{"formula": "URu2Zn", "sg": "P4/mmm", "case": "99Ru Mössbauer spectrum", "xc": "DFT (r2SCAN)", "ruthenium isomer shift referenced to metallic ruthenium [mm/s]": -0.25, "Ru Mössbauer quadrupole coupling constant e²qQ [mm/s]": -0.76, "ruthenium electric field gradient (Vzz) [×10²¹ V/m²]": -9.82, "electric field gradient asymmetry η at the ruthenium nucleus": 0.22}
{"formula": "Nb4InC2Bi", "sg": "P-6m2", "xc": "DFT (r2SCAN)", "mean atoms-in-molecules (AIM) basin volume for Nb [Å³]": 14.2, "mean atoms-in-molecules (AIM) basin volume for In [Å³]": 24.3, "mean atoms-in-molecules (AIM) basin volume for C [Å³]": 11.9, "mean atoms-in-molecules (AIM) basin volume for Bi [Å³]": 25.6}
{"formula": "Sr3InO", "sg": "P63/mmc", "xc": "r2SCAN+rVV10", "volume-normalised absorption cross-section of a small spherical particle in water over 400–700 nm [μm²/μm³]": 31, "volume-normalised absorption cross-section of a small spherical particle in water over 700–1350 nm [μm²/μm³]": 7.1}
{"formula": "NbNi2Pd", "sg": "Pmmn, No. 59", "xc": "DFT (r2SCAN)", "Fermi-level DOS projected onto Nb 4d orbitals (per eV per Nb atom)": 0.80, "Fermi-level DOS projected onto Ni 3d orbitals (per eV per Ni atom)": 0.52, "Fermi-level DOS projected onto Pd 4d orbitals (per eV per Pd atom)": 0.31}